First-principles data

- MoCoB (P-62m, hexagonal): r2SCAN shear modulus 165.1 GPa, Young's modulus 418 GPa
- CsPaOCl4 (P4/mcc), no spin: r2SCAN shear modulus 9.7 GPa, Young's modulus 24.7 GPa